First-principles data

Pt7Cu in Fm-3m, Ga substituting for Cu, 1 in 4 | HSE12s | mean density of states in a window of roughly ±0.4 eV centred on EF 0.823 states/eV per atom
GaAl5 in P-6m2, Sn substituting for Ga, 1 in 4 | DFT-PBEsol | mean density of states in a window of roughly ±0.4 eV centred on EF 0.411 states/eV per atom